Computed values

Within r2SCAN, Au1 Eu1 In4 (Cmcm, no. 63) is found to have a ⟨q_Bader⟩(Eu) of 1.27 e, a ⟨q_Bader⟩(Au) of -1.23 e and a ⟨q_Bader⟩(In) of -0.01 e.
Ba5 Bi2 O2 (C2/m, no. 12) was studied in r2SCAN+rVV10, where its ⟨q_Bader⟩(Ba) equals 1.31 e, its ⟨q_Bader⟩(Bi) equals -1.80 e and its ⟨q_Bader⟩(O) equals -1.47 e.